Calculated properties

With r2SCAN, we obtain for the Mn-Mn pair (Mn on Al's site) in RuAl (Pm-3m) (CsCl type structure, 108-site supercell, 3.02 Å apart, on lattice sites 2.98 Å apart, sharing 4 host neighbours, parallel moments) (remark: not checked against measurements) an E_↑↓ − E$_{current}$ of 0.009 eV.